First-principles data

near-interface O vacancy with 2 N substituted for 2 O beside it, for amorphous HfO₂ on amorphous In₂O₃, in the amorphous HfO₂, 5.4 Å away from interface 1 / HISS (remark: one site in one model; a metastable level in HSE06; involves a charge at which two N have bonded as N2 or its anion; the defect moves or rebonds away from this site; includes a wider rearrangement of the stack; an unsure charge correction; the same calculation in HSE06 missed its lab check) / transition level above valence band of amorphous In2O3 (+6/+5): 2.85 eV / transition level above valence band of amorphous In2O3 (+5/+4): 2.44 eV